Computed values

[r2SCAN+rVV10] a-SiO₂ surface at a coverage of 4.1 OH/nm², band of the bend of CH bonded to two C and Ru (mixed with the C-C stretch of CH bonded to two C and Ru; the highest in wavenumber of 3 such; 2 modes per cell) at the reacting site before the step O-H* + O-Ru(EtCp)* → (O)2Ru* + EtCpH (earlier: Ru(EtCp)(dmpd) binds at O-H and loses dmpd as Hdmpd; dmpd = 2,4-dimethylpentadienyl), cell area 1.5 nm² (remark: not checked against measurements; one small patch, and a learned potential made the glass): infrared intensity (per cell, field normal to the surface) = 0.8 km/mol